Calculated properties

product complex of the gas-phase silylation Mo(CH2CHCH2)Cp(CO)2 + SiH4 → Mo(CH2CHCH2)(SiH3)(CO)2 + CpH, spin multiplicity 1 by PW6B95-D3(BJ)//ωB97X-D3(BJ) (remark: not checked against measurements) -> H − H(separated reactants) at 298 K 90.2 kJ/mol
hydrogenated amorphous silicon nitride (a-SiN:H, 20 at.% H, Si44N62H26 supercell), reaction Si-N + H2 → Si-H + H-N of one molecule with one Si-N bond, for one 1.71 Å Si–N linkage taken as typical, its target Si having 4 bonds to N and its leaving N bridging 3 Si at 117° and 126° to the linkage, with the molecule at the site before reaction by r2SCAN+rVV10 (remark: the glass is a bond-switching model) -> QTAIM charge of the attacked Si center 3.10 e, atoms-in-molecules (AIM) net charge of the leaving nitrogen -2.33 e, Bader charge on the attacking H atom of the molecule -0.04 e, atoms-in-molecules (AIM) net charge of the transferred hydrogen 0.01 e
SiH4 adsorbed on GaAs(100)-(2×2), ending in As-S pairs, coverage 0.78 per nm², intact by r2SCAN+rVV10 -> q_ads (Bader, net) 0.00 e, adsorption-induced change in vacuum level, ΔE_vac -0.13 eV
c-Ge (Fd-3m) at a substitutional Bi doping level of 8.1×10²⁰ cm⁻³ (atomic fraction 1.85%), neutral dopants in a periodic supercell, undoped r2SCAN lattice parameters, without SOC, CBM taken at L by HSE06 on r2SCAN geometries (remark: not checked against measurements) -> Ec(Γ) − E_CBM in the undoped host -0.035 eV, undoped-host conduction valley offset from the CBM at 0.81 along Γ→X 0.318 eV, doped-minus-undoped energy of the conduction valley at fraction 0.81 along Γ–X, each referenced to its own band edge -0.010 eV
melt-quenched amorphous InGaZnO4 (quench rate 270 K/ps), Zn atom (bonded to 4 O; 2.38 Å from the defect) at interstitial H (charge -1; as a hydroxyl; nearest metals Zn at 2.4 Å, Zn at 2.5 Å, Ga at 2.5 Å, Zn at 2.9 Å and Zn at 3.1 Å) by LAK on r2SCAN geometries (remark: such values missed their lab check; a learned potential made the glass; metals trap two of the electrons, and in HSE06 such forms are almost never as stable as charge +1) -> ⁶⁷Zn quadrupolar coupling constant C_Q -19.7 MHz
gas-phase silylation SiH2Cl2 + SiH2Cl2 → SiHCl2SiHCl2 + H2 by PW6B95-D3(BJ)//ωB97X-D3(BJ) (remark: not checked against measurements) -> ΔH_rxn at 298 K 13.3 kJ/mol
an isolated pair of neutral F and V atoms, lowest electronic state found, relative to the separate atoms by scalar-relativistic ωB97M-V (remark: not checked against measurements) -> E_int at R = 1.5 Å -4.016 eV
tetragonal (P42/nmc) HfO2 with Cd on 3.12% of the cation sites and compensating vacancies on 1.56% of the O sites, stress-free, one quasi-random Hf31CdO63 cell by DFT (PBEsol) (remark: not checked against measurements; the tetragonal cell has distorted in this method) -> calculated band-gap energy (counting any defect levels) 3.7 eV
solid Tm(C2H12B2N)3(thf) (C2H12B2N has SMILES [BH3-][N+]([BH3-])(C)C), crystal of discrete molecules packed in P21/c, 4 f.u. in the primitive cell by r2SCAN-D4//rev-vdW-DF2 (remark: the same calculation in rev-vdW-DF2 missed its lab check on differences between like compounds) -> static-lattice sublimation energy 131.7 kJ/mol, ΔH_sub(298 K) estimated as ΔE_static − 2RT 126.7 kJ/mol, change in D4 dispersion energy on sublimation (static, gas minus crystal) 83.7 kJ/mol
orthorhombic Hf0.5Zr0.5O2 capacitor with TiN(111) electrodes and an excess of 5.6 oxygen atoms per nm², O atom (bonded to 2 Hf at 2.10 to 2.20 Å and 2 Ti at 2.23 to 2.41 Å; 2.3 Å from the defect's centre; 1.5 Å into the orthorhombic Hf0.5Zr0.5O2 from the electrode's outer plane that the polarization points towards) at a Ti vacancy (in the electrode's outer plane that the polarization points towards) in a stack by r2SCAN ΔSCF (remark: atoms' shifts narrowly missed their lab check; one small model of the interface; the oxide has a head-to-head domain wall; the shift's zero is unsure by a few tenths of an eV) -> core-level O 1s binding-energy shift (relative to the mean line 3 to 5.5 Å from the metal in the orthorhombic Hf0.5Zr0.5O2 without the defect) -0.46 eV
aqueous conversion of [Zn(C4H4O6)(OH)(H2O)3]⁻ (distorted trigonal bipyramidal, singlet, ligand bound by 1 carboxyl O, protonated at alcohol O ×2) to [Zn(C4H4O6)(OH)(H2O)2]⁻ (trigonal bipyramidal, singlet, ligand bound by 1 alcohol OH and 1 carboxyl O, protonated at alcohol O and coordinated alcohol O), balanced by liquid water; ligand, in any protonation state: L-tartrate by ωB97M-V/SMD//B3LYP-D4 with no outer waters (remark: not checked against measurements) -> ΔG°(25 °C) -8.9 kJ/mol
Si dangling bond back-bonded to three N atoms near the interface of Si3N4 on the polar faces of GaN, N-face (000-1) GaN/a-Si3N4 interface 2, 5.1 Å into the Si3N4 by DFT (r2SCAN) (remark: one site in one model; the same calculation in HSE06 missed its lab check) -> disproportionation energy U_eff for 2 D^q → D^(q+1) + D^(q−1), q = 0 1.43 eV